Task: estimate the PBE result for the (100) surface of ZrSe2 [Pca21] (13.3 Å film).
Answer: calculated band gap 0.81 eV
Measurements on bulk ZrSe2 (phase not stated) find a band gap of 1.2 eV (single crystal, 298 K, indirect, E perpendicular to c, optical transmission).

Q: What does LDA give for SnGe₆Si [#156]?
A: The density of states within about 0.4 eV of the Fermi level is 0.074 states/eV per atom.